DFT results

Formula	Theory	Remark	Schottky barrier to the conduction band [eV]	Schottky barrier to the valence band [eV]
I-4 Ni3P(110) on P4/nmm BaHI(001)	r2SCAN+rVV10 with HSE06 band edges	this method failed a lab check: a barrier's change between two metals on one substrate	1.60	1.89
Na (110) contact on CaCN2 (01-12)	r2SCAN+rVV10 with HSE06 band edges	this method failed a lab check: a barrier's change between two metals on one substrate	1.54	3.31
ScAl3 (100) contact on RbDyS2 (10-11), coincidence cell 3	r2SCAN+rVV10 with HSE06 band edges	this method failed a lab check: a barrier's change between two metals on one substrate; 4f levels left out	0.285	2.85
monolayer SnS2 on Au(111)	r2SCAN+rVV10 with HSE06 band edges	this method failed a lab check: a barrier's change between two contacts, against spectra	0.197	2.27
Si (100)–V3Ge interface	r2SCAN with HSE06 band edges	-	0.455	0.664
Th (100) contact on PrN (100)	r2SCAN+rVV10 with HSE06 band edges	this method failed a lab check: a barrier's change between two metals on one substrate; 4f levels left out	-0.479	0.897
Os (0001)/1L-GaSe junction	r2SCAN+rVV10 with HSE06 band edges	this method failed a lab check: a barrier's change between two contacts, against spectra	0.833	2.15
Im-3m Fe(111) on Fm-3m Rb2SnCl6(111)	r2SCAN+rVV10 with HSE06 band edges	this method failed a lab check: a barrier's change between two metals on one substrate	-0.311	4.09
SrSi on Si(111)	r2SCAN with HSE06 band edges	-	0.682	0.437
NbC (100) contact on CuGaS2 (101)	r2SCAN+rVV10 with HSE06 band edges	this method failed a lab check: a barrier's change between two metals on one substrate	0.620	1.56
P63/mmc Zr(10-10) on Pnma LaBO3(101)	r2SCAN+rVV10 with HSE06 band edges	this method failed a lab check: a barrier's change between two metals on one substrate	1.75	4.99
hexagonal C (0001) contact on HfS3 (001)	r2SCAN+rVV10 with HSE06 band edges	this method failed a lab check: a barrier's change between two metals on one substrate	0.196	1.74